DFT results

Crystal; System; Theory; Remark; E⊥ of the departing fragment at 141.91 fs [eV]; E⊥ of the departing fragment at 174.72 fs [eV]; E⊥ of the departing fragment at 204.72 fs [eV]; E⊥ of the departing fragment at 237.72 fs [eV]; E⊥ of the departing fragment at 267.72 fs [eV]; E⊥ of the departing fragment at 305.36 fs [eV]
reconstruction of clean monoclinic HfO2(001) in which 2 Cl were then put in place of O at 2.8 per nm²; recoil ejection of HfCl from the surface, Hf at z_top − 3.39 Å (z_top = highest atom), HfCl kicked as one unit along the outward normal with its shared ligands, bonded to the surface via 4 Hf-O, 1 Hf-Cl and 1 Cl-Hf, A = 1.06 nm², T = 0 K, 17.78 eV recoil, single trajectory, fragment = kicked atoms + ligands that went with them − any that came off; r2SCAN molecular dynamics; may be off, as the trajectory didn't conserve energy well; 2.80; 2.76; 2.97; 2.85; 2.41; 1.49